Simulation summary

When tetragonal ZnHfN2 (I41/amd, tetragonal) is calculated with r2SCAN, the electron band mass is 0.39 mₑ.

We ran PBEsol on hexagonal KCdP (P63/mmc, hexagonal) and found that its electron band mass is 0.05 mₑ.